{"formula": "V3Zn3C", "sg": "Fd-3m", "xc": "GGA-PBEsol", "shear modulus μ [GPa]": 113, "elastic modulus [GPa]": 280}